1. Cs$_2$AgCuBr$_6$ (I4/mmm): GGA-PBEsol formation energy -1.07 eV/atom
2. Nb$_4$InC$_2$Se (P$\bar{6}$m2): HSE calculated band gap 0.00 eV
3. CaOCl (C2/m): HSE06+D3 average volume per atom 19.9 Å³/atom
4. Sc$_2$GeTe (R$\bar{3}$m), neutral oxygen at an interstitial site, 28-atom cell, from the pure elements: DFT-LDA (remark: doubtful: it includes the strain energy of another functional's geometry) energy of formation -3.54 eV
5. ICl (Cm), neutral vacant iodine site (next to 1 Cl and 1 I), 32-atom cell, I-rich: rVV10 energy of formation 1.15 eV
6. UTcC$_2$(001) surface (Pnma), 16.4 Å film: MS-PBEl calculated band gap 0.00 eV
7. trigonal HfTaS2Se2 (P3m1), neutral point defect S_Se (next to 3 Hf), 24-atom simulation cell, with respect to the elemental phases: HSE06+D3(BJ) (remark: doubtful: it includes the strain energy of another functional's geometry) energy of formation -0.55 eV
8. In6Al3GaP2As8 (C2): MACE-MPA-0 (machine-learned potential) VRH shear modulus G 26.43 GPa, Hill-averaged Young's modulus 69.49 GPa, Γ-point frequency of the computational cell's topmost phonon branch 367.1 cm-1, mixing enthalpy with respect to Imm2 In$_3$Al$_2$PAs$_4$ and Imm2 In$_3$Ga$_2$PAs$_4$ -1.373 meV atom⁻¹, VRH Poisson's ratio 0.315, empirical-model Hv 3.991 GPa
9. Mn$_2$GeSe$_4$(101) surface (I$\bar{4}$2m), 5.1 Å film: HSE (remark: not the ground state; doubtful: this k-mesh is coarse for a metal) E$_{vac}$ − E$_{CBM}$ 4.14 eV
10. Rh3Pt5 (C2), neutral Rh vacancy (next to 8 Pt and 4 Rh), 32-atom cell, Rh-rich: r²SCAN energy of formation 0.85 eV
11. In3SeF7 (P3m1), sheet, 1 layer: r2SCAN+D3(BJ) cleavage energy 0.10 J m⁻²
12. Mn3V3Si2 (Pn-3m): MACE-MPA-0 (machine-learned potential) (remark: doubtful: the cell and its end members may not have kept one structure) mixing enthalpy with respect to Fm$\bar{3}$m Mn$_3$Si and Fm$\bar{3}$m V$_3$Si 25.41 meV atom⁻¹
13. Sc2AsSb (P63/mmc), Te substituting for Sb, 1 in 8: DFT-LDA (remark: doubtful) density of states within about 0.4 eV of the Fermi energy 0.344 states/eV per atom
14. ScRhPtIn(100) surface (I$\bar{4}$m2), 6.4 Å film: r2SCAN+D3(BJ)-ATM calculated band gap 0.00 eV
15. LaPdGa4 (Cmcm), (110) surface, 4.2 Å film: GGA-PBEsol (remark: doubtful) density of states within about 0.2 eV of the Fermi energy 0.603 states/eV per atom
16. Mg$_6$SeS$_5$ (Pm): PET-OMAD-S+D3(BJ) (machine-learned potential) incompressibility 57 GPa
17. Nb5C4N (R-3m), neutral N-on-C antisite (site 2 of 2), 40-atom cell: r2SCAN+rVV10 density of states within about 0.4 eV of the Fermi energy 0.373 states/eV per atom
18. SrCo$_2$GeN(100) surface (Cmcm), 3.9 Å film: r²SCAN mean nearest-neighbour distance 2.004 Å, geometric slab thickness excluding atomic radii 2.551 Å, separation of the closest pair of atoms 1.666 Å
19. Sc6ZnBi2 (P-62m), neutral Zn-on-Bi antisite, 27-atom cell, from the pure elements: DFT-LDA (remark: doubtful: it includes the strain energy of another functional's geometry) energy of formation 2.05 eV
20. HfRuNiZn (Pmmm), titanium incorporated on the hafnium sublattice, 25% Ti: HSE density of states within about 0.4 eV of the Fermi energy 0.183 states/eV per atom
21. ScHfAu4 (C2/m): optB88-vdW (remark: doubtful: it includes the strain energy of another functional's geometry) formation energy -0.80 eV/atom
22. AsSeCl (P63mc), sheet, 2 layers: r2SCAN+D4 cleavage energy 0.33 J m⁻²
23. LaAuO$_3$(100) surface (P2$_1$/m), 7.6 Å film: HSE calculated E$_g$^dir 3.333 eV
24. BaCuAs(001) surface (P2$_1$3), 13.2 Å film: mTASK E$_{vac}$ − E$_{CBM}$ 0.76 eV
25. GeSiC$_3$ (R$\bar{3}$m), aluminum incorporated on the silicon sublattice, 1 in 8: r²SCAN cell length a 3.071 Å, c-axis length 38.19 Å, average distance from the dopant site to its 3 nearest neighbors 1.944 Å, relative change in volume per atom 0.781 %
26. Au$_4$Ag$_3$Bi (Pmma), cadmium incorporated on the gold sublattice (site 1 of 2), 1 in 16: r²SCAN energy of substitution -0.15 eV
27. TiNbCo$_4$Al$_2$ (P$\bar{4}$m2): vdW-DF-cx density of states within about 0.4 eV of the Fermi energy 0.862 states/eV per atom
28. Fe$_3$O$_4$ (Amm2): r2SCAN+rVV10 density of states within about 0.4 eV of the Fermi energy 0.297 states/eV per atom, maximum local spin moment 3.804 μ_B [experimental value: Fe3O4 (Fd-3m): ordered moment 4 μB (powder, for Fe, 298 K, A (tetrahedral) site, room temperature uncertain)]
29. Na$_3$PS$_4$ (Pmn2$_1$): HSE calculated density 1.825 g/cm3, mean nearest-neighbour distance 2.293 Å, cell length a 8.422 Å, cell length b 7.279 Å, c-axis length 6.773 Å, average bond length from P to its 4 closest atoms 2.039 Å [experimental value: Na3PS4 (cubic, I-43m): density 2.2 g/cm³ (approximate value)]
30. ordered TiIn$_{0.8}$Ga$_{0.2}$(110) surface (P4/mmm), 6.2 Å film: GGA-PBEsol density of states within about 0.2 eV of the Fermi energy 1.394 states/eV per atom
31. Pb$_4$SnS$_4$Te(11$\bar{2}$0) surface (R3m), 4.2 Å film: r²SCAN mean nearest-neighbour distance 2.724 Å, geometric slab thickness excluding atomic radii 2.319 Å, separation of the closest pair of atoms 2.614 Å
32. Ga3Al5N7As (Cm), neutral N vacancy (site 1 of 7), 32-atom cell: rev-vdW-DF2 density of states within about 0.4 eV of the Fermi energy 0.104 states/eV per atom